DFT results

HSE06 run on alpha-GaN, P_N-N_i, charge 0, spin 1/2, about Cs symmetry, nucleus: Ga with 3 N at 1.92 to 1.97 Å and 1 P at 2.18 Å, 2.18 Å from the atom with the most spin (remark: the isotropic part lacks core polarization) finished: A_iso(⁶⁹Ga) = -62.4 MHz, ⁶⁹Ga anisotropic hyperfine parameter b (A∥ = a + 2b) = -4.73 MHz
r2SCAN on HSE06 geometries run on β-Ga2O3, Be_Ga-Be_Ga, charge -1, spin 1/2, on the Ga site with 4 O at a mean 1.84 Å and the Ga site with 4 O at a mean 1.84 Å, about Cs symmetry, nucleus: Ga with 6 O at 1.94 to 2.06 Å, 3.22 Å from the atom with the most spin (remark: the isotropic part lacks core polarization; in a test radical the isotropic part was over 25% off the all-electron value) finished: A_iso(⁶⁹Ga) = -2.82 MHz, ⁶⁹Ga anisotropic hyperfine parameter b (A∥ = a + 2b) = 0.57 MHz
DD-PBE0 on HSE06 geometries run on InGaZnO4 (space group P2/m), vanadium (V, which isn't a vacancy) on Ga's site, Ga and Zn ordered in rows, charge 0, spin 1, about Cs symmetry, nucleus: Ga with 5 O at 1.87 to 2.17 Å, 3.32 Å from the atom with the most spin, mean of 2 alike (remark: the isotropic part lacks core polarization) finished: A_iso(⁶⁹Ga) = 7.07 MHz, ⁶⁹Ga anisotropic hyperfine parameter b (A∥ = a + 2b) = 0.61 MHz
r2SCAN on HSE06 geometries run on 3C-GaP, Au_Ga, charge +1, spin 3/2, about Td symmetry, nucleus: Ga with 4 P at 2.36 Å, 6.67 Å from the atom with the most spin, mean of 12 alike (remark: the ground state is unsure; the isotropic part lacks core polarization; in a test radical the isotropic part was over 25% off the all-electron value) finished: A_iso(⁶⁹Ga) = -3.81 MHz, ⁶⁹Ga anisotropic hyperfine parameter b (A∥ = a + 2b) = -0.14 MHz
PBEsol on HSE06 geometries run on zinc-blende GaAs (space group F-43m), interstitial Fe, charge +1, spin 3/2, about C3v symmetry, nucleus: Ga with 4 As at 2.45 to 2.47 Å, 4.75 Å from the atom with the most spin, mean of 3 alike (remark: the isotropic part lacks core polarization) finished: A_iso(⁶⁹Ga) = 11.6 MHz, ⁶⁹Ga anisotropic hyperfine parameter b (A∥ = a + 2b) = 0.94 MHz